First-principles data

Within DFT-r2SCAN, V5Pt3 (space group P-4m2) is found to have a DOS within ~0.2 eV of E$_{F}$ of 1.368 states/eV per atom.
Within r²SCAN+D3(BJ), InAuMg$_{2}$S$_{4}$ (space group I-42m, tetragonal) (remark: doubtful: it includes the strain energy of another functional's geometry) is found to have a ΔE$_{f}$ of -1.1 eV/atom.
Ni$_{2}$WSi$_{2}$ (space group I4/mmm, tetragonal) was studied in SevenNet-0 (machine-learned potential), where its elastic constant C$_{11}$ equals 88.94 GPa, its elastic constant C$_{12}$ equals 262.6 GPa, its elastic constant C$_{13}$ equals 196.1 GPa, its elastic constant C$_{33}$ equals 309.9 GPa and its elastic constant C$_{44}$ equals 14.70 GPa.
C$_{16}$H$_{28}$CuN$_{2}$O$_{2}$ (space group C2/c, monoclinic) was studied in HSE06+D3, where its maximum local spin moment equals 0.692 Bohr magnetons.
SnAg$_{2}$Se$_{3}$ (space group Cmc2$_{1}$, orthorhombic) (-4.5% biaxial strain in the (001) plane, other dimensions held) was studied in DFT-r2SCAN, where its mean distance to the closest neighbouring atom equals 2.511 Å, its min. Ag–1NN distance equals 2.535 Å and its d$_{max}$ from Ag to its first coordination shell equals 2.676 Å.
Ni$_{2}$PtFe$_{3}$ (space group Cmmm, orthorhombic) was studied in DFT-PBEsol, where its magnetic moment per atom equals 1.6 μB/atom.
Within MACE-MPA-0 (machine-learned potential), FeCr$_{3}$V$_{2}$ (space group R-3m, rhombohedral) is found to have a lowest optical phonon frequency at Γ (imaginary shown as negative) of 109.5 cm⁻¹.
CuRh$_{2}$Ti$_{3}$ (space group P-3m1, trigonal) was studied in DFT-PBEsol, where its DOS within ~0.2 eV of E$_{F}$ equals 1.054 states/eV per atom.
Within BLYP, Cu$_{2}$Ir$_{3}$ (space group R-3m, rhombohedral) (remark: doubtful: it includes the strain energy of another functional's geometry) is found to have a ΔE$_{f}$ of 0.1 eV/atom.
Within DFT-r2SCAN, Ga$_{3}$Co$_{4}$Mo (space group P4/mmm, tetragonal) (remark: without LO-TO splitting) is found to have a highest-frequency Γ mode without LO–TO splitting of 277 cm⁻¹.
Ti7W5 (space group Cmmm) was studied in DFT-r2SCAN, where its cell volume per atom equals 16 Å³/atom.
Within DFT-PBEsol, Mn$_{2}$LaGeSi (space group I4mm, tetragonal) (no spin) is found to have an a-axis length of 4.019 Å, a length of lattice vector c of 10.29 Å, a mass density of 6.984 g/cm^3 and a mean distance to the closest neighbouring atom of 2.483 Å.